Calculated properties

With HSE06 + one-dimensional multiphonon theory, we obtain for scandium incorporated on the hafnium sublattice (Sc<sub>Hf</sub>) in monoclinic HfO<sub>2</sub> (overall spin moment 2 μB when the defect charge is +1, 1 μB when it is 0) (remark: the same atoms are lower as another defect; the host also self-traps holes; from an extrapolated curve; such values missed their lab check badly, and real capture can be far faster) a direct multiphonon hole capture cross-section at 300 K, charge state 0 of 8.1e-17 cm², a direct multiphonon hole capture cross-section at 150 K, charge state 0 of 6.4e-18 cm², a direct multiphonon hole capture cross-section at 450 K, charge state 0 of 2.6e-16 cm², a hole capture coefficient C<sub>p</sub> at 300 K by direct multiphonon capture, initial charge state 0 of 5.4e-10 cm³/s and an activation energy of the hole capture cross section near 300 K for charge state 0 of 0.09 eV.